Calculated properties

r2SCAN+rVV10 run on Zr2CN [P4/mmm] (remark: doubtful: it includes the strain energy of another functional's geometry) finished: mixing enthalpy with respect to Fm-3m ZrC and Fm-3m ZrN = -54.12 meV/atom